formula	method	remark	valence offset (film less substrate) [eV]	conduction offset (film less substrate) [eV]
La2O2Se (0001) (P-3m1)/MoS2 (0001) (P63/mmc) junction	r2SCAN+rVV10 with HSE06 band edges	-	0.612	2.43
P2/c MgWO4(010) on Fm-3m YN(100)	r2SCAN+rVV10 with HSE06 band edges	-	-3.57	0.182
InGaSb2 (001) (P-4m2) [zincblende (100)]/LiI (100) (Fm-3m) junction	r2SCAN+rVV10 with HSE06 band edges	-	2.04	-2.81
BaZrN2 (001) (P4/nmm)/Si (100) (Fd-3m) junction	r2SCAN+rVV10 with HSE06 band edges	-	-0.448	0.419
NiF2 (110) (P42/mnm)/HgCdTe2 (100) (P-4m2) [zincblende (110)] junction	r2SCAN+rVV10 with HSE06 band edges	-	-3.08	2.48
Cmc21 Ge2ON2(110) on P4/mmm Ca3BN3(110)	r2SCAN+rVV10 with HSE06 band edges	-	-2.72	0.448
C2/m As2Te3(001) on Fm-3m K2SnCl6(110)	r2SCAN+rVV10 with HSE06 band edges	-	3.41	0.378
Cs2PbCl6 (110) (Fm-3m)/AgLaOS (001) (P4/nmm) junction, coincidence cell 2	r2SCAN+rVV10 with HSE06 band edges	-	-2.30	-2.27
MoS2 (0001) (P63/mmc)/ZnSnAs2 (110) (I-42d) junction	r2SCAN+rVV10 with HSE06 band edges	-	-0.496	0.306
Pr2O2Se (01-11) (P-3m1)/SrTiO3 (100) (Pm-3m) junction	r2SCAN+rVV10 with HSE06 band edges	4f levels left out	1.48	1.15
MgTi2O5 (023) (Cmcm)/Ta3N5 (023) (Cmcm) junction	r2SCAN+rVV10 with HSE06 band edges	-	-1.91	0.301
Ho2O3 (110) (Ia-3)/Ga2Se3 (010) (Cc) junction	r2SCAN+rVV10 with HSE06 band edges	4f levels left out	-2.55	0.935